Computed values

Task: estimate the r2SCAN+rVV10 result for orthorhombic cerium telluride CeTe2 (Immm).
Answer: DOS(EF) (with SOC) 0.96 per eV per atom

Q: What does DFT-r2SCAN give for SrHgCd (P-6m2)?
A: The DOS(EF) (with SOC) is 0.61 per eV per atom.